At the rev-vdW-DF2 level, PtGeSb2Te5 (P3m1) shows a lattice constant a of 4.167 Å and a lattice constant c of 16.84 Å.

According to PBE, a Si-on-P substitution (SiP) (site 1 of 4) in Ga3BP4 (R3m) (with 25% silicon) has a lattice constant a of 3.742 Å, a lattice constant c of 37.14 Å, a mean distance from the doped site to its 4 nearest neighbours of 2.281 Å and a change in volume per atom of 1.304 %.

According to PBEsol, a Zn-on-Al substitution (ZnAl) in ordered Ga0.75Al0.25As (Pmm2) (on 1 of 4 sublattice sites) has a lattice constant a of 4.022 Å, a lattice constant b of 8.033 Å, a lattice constant c of 5.677 Å, a mean distance from the doped site to its 4 nearest neighbours of 2.426 Å and a change in volume per atom of -0.370 %.

At the PBE level, Mg3ZnN (R-3m) shows a lattice constant a of 6.062 Å and a lattice constant c of 7.426 Å.

According to PBEsol, Ba3ZrTi2O9 (Cmm2) has a lattice constant a of 5.684 Å, a lattice constant b of 17.06 Å and a lattice constant c of 4.141 Å.

At the PBE level, Pb5CdTe6 (P-1) shows a lattice constant a of 4.596 Å, a lattice constant b of 7.955 Å and a lattice constant c of 12.14 Å.

According to PBEsol, ordered Ta0.5Nb0.5As (Imm2) has a lattice constant a of 3.426 Å, a lattice constant b of 3.445 Å, a lattice constant c of 11.60 Å, a density of 10.28 g/cm³, a mean distance to the nearest neighbour of 2.599 Å and a shortest distance between two atoms of 2.597 Å.

At the LDA level, RuIrCo (P3m1) shows a lattice constant a of 2.626 Å, a lattice constant c of 6.269 Å, a density of 15.63 g/cm³, a mean distance to the nearest neighbour of 2.530 Å and a shortest distance between two atoms of 2.511 Å.

According to r2SCAN, an Au-on-Cu substitution (AuCu) in Ti2Cu (I4/mmm) (with 11.1% gold) has a lattice constant a of 2.931 Å, a lattice constant c of 10.80 Å, a mean distance from the doped site to its 12 nearest neighbours of 2.806 Å and a change in volume per atom of 1.464 %.

At the PBE+D3(BJ) level, ordered In0.75Ga0.25Se (P3m1) shows a lattice constant a of 3.959 Å and a lattice constant c of 32.82 Å.

According to PBE, TiIrO4 (Cmmm) has a lattice constant a of 6.465 Å, a lattice constant b of 6.512 Å, a lattice constant c of 3.082 Å, a density of 7.783 g/cm³, a mean distance to the nearest neighbour of 1.986 Å and a shortest distance between two atoms of 1.982 Å.

At the PBE level, ScInAlN3 (Cc) shows a lattice constant a of 10.27 Å, a lattice constant b of 5.912 Å, a lattice constant c of 5.335 Å, a density of 4.690 g/cm³, a mean distance to the nearest neighbour of 1.987 Å and a β of the conventional cell of 90.17 °.

At the PBE level, a Ga-on-Zn substitution (GaZn) in ordered Cd0.25Zn0.75S (P-43m) (on 1 of 12 sublattice sites) shows a lattice constant a of 5.586 Å, a mean distance from the doped site to its 4 nearest neighbours of 2.429 Å and a change in volume per atom of 1.570 %.

At the PBEsol level, wurtzite Si0.5Ge0.5 (P63mc) shows a lattice constant a of 3.900 Å, a lattice constant c of 6.444 Å, a density of 3.940 g/cm³, a mean distance to the nearest neighbour of 2.394 Å and a mean distance from Si to its 4 nearest neighbours of 2.398 Å.

At the PBE level, a Fe-on-Co substitution (FeCo) in CoNi2S4 (I41/amd) (on 1 of 4 sublattice sites) (remark: doubtful) shows a lattice constant a of 6.640 Å, a lattice constant c of 9.376 Å, a mean distance from the doped site to its 4 nearest neighbours of 2.108 Å and a change in volume per atom of -0.080 %.

At the r2SCAN level, Sb substituting for As in Rh2As (Fm-3m) (12.5% Sb) shows a lattice constant a of 5.735 Å, a mean distance from the doped site to its 8 nearest neighbours of 2.565 Å and a change in volume per atom of 2.084 %.